F_O in amorphous In-Zn oxide (In:Zn = 1:5), in place of an O atom that was bonded to four Zn atoms at 1.96, 1.99, 2.01 and 2.09 Å by DD-PBE0 (remark: a learned potential made the glass; not checked against measurements; one site in one model; includes a lasting rearrangement of the glass) → trap depth E_c − E_t (1+/1−) -0.68 eV
Cl_O in amorphous In-Zn oxide (In:Zn = 1:1), in place of an O atom that was bonded to four In atoms at 2.10, 2.14, 2.17 and 2.18 Å by DD-PBE0 (remark: a learned potential made the glass; not checked against measurements; one site in one model; includes a lasting rearrangement of the glass) → trap depth E_c − E_t (1+/1−) -1.00 eV
interstitial H in amorphous In-Ga-Zn oxide (In:Ga:Zn = 2:1:3), 162-atom sample no. 2 by r²SCAN (remark: a learned potential made the glass; not checked against measurements; the RPA puts such levels lower in energy) → charge transition level ε(+1/-1) below the CBM using the lowest-energy site of each charge state (-1 state restricted to the hydride) -1.10 eV, thermodynamic (+1/-1) level measured downwards from the conduction band minimum, with the site optimized separately for each charge state -0.82 eV
N_O defect in amorphous InGaZnO4 with a low mass density of 4.75 g cm⁻³, original O-site coordination: 1 Ga + 3 Zn at 1.86, 1.96, 2.00 and 2.07 Å, respectively by HSE06 (relaxed in HSE06) (remark: a learned potential made the glass; not checked against measurements, and a related check on crystals missed; the RPA puts such levels lower in energy; one site in one model) → trap depth E_c − E_t (1+/1−) 1.30 eV
interstitial H in amorphous In-Ga-Zn oxide (In:Ga:Zn = 2:2:1), 168-atom sample no. 1 by HISS (remark: a learned potential made the glass; not checked against measurements) → charge transition level ε(+1/-1) below the CBM using the lowest-energy site of each charge state (-1 state restricted to the hydride) -0.68 eV, thermodynamic (+1/-1) level measured downwards from the conduction band minimum, with the site optimized separately for each charge state -0.46 eV
a-In-Zn-O (In:Zn = 5:1) containing an H_i defect, 174-atom supercell, sample 1 by r²SCAN (remark: a learned potential made the glass; not checked against measurements; the RPA puts such levels lower in energy; the trap may ionise in a larger cell) → thermodynamic (+1/-1) level measured downwards from the conduction band minimum, with the site optimized separately for each charge state -0.97 eV
self-trapped holes (a peroxide at charge +2) in amorphous In-Ga-Zn oxide (In:Ga:Zn = 1:2:1), on atoms within a few Å of an O site at the top of the valence band, originally bonded to Zn at 1.89 Å, Zn at 1.92 Å, Zn at 1.94 Å by r²SCAN (remark: a learned potential made the glass; not checked against measurements, and a related check on crystals missed; a single hole may be bound too weakly; one site in one model; the holes would rather be in the valence band) → trap depth E_c − E_t (1+/0) 1.82 eV, trap level E_t − E_v (1+/0) -0.14 eV
a-Ga-Zn-O (Ga:Zn = 1:1) containing an O_i defect, at a site where it rests at charge 0 as a peroxide ion, with O bonded to Ga at 1.98 Å, Zn at 2.15 Å, and O bonded to Ga at 1.92 Å, Zn at 1.98 Å, Zn at 2.15 Å by HISS (remark: a learned potential made the glass; not checked against measurements, and a related check on crystals missed; a single hole may be bound too weakly; one site in one model) → trap depth E_c − E_t (0/1−) 1.08 eV, trap depth E_c − E_t (1−/2−) 2.40 eV, trap level E_t − E_v (0/1−) 2.83 eV, trap level E_t − E_v (1−/2−) 1.51 eV